Calculated properties

Formula, Symmetry, Theory, "Bandgap (r2SCAN, SOC not included) [eV]"
K2Zr(BO3)2, R-3m, r²SCAN, 4.14
rubidium germanium iodide, No. 19, r²SCAN, 2.40
Cs₃Mg₂PaS₆, No. 12, r²SCAN, 2.34
Sr₃ZnGe₂O₈, No. 164, r²SCAN, 4.07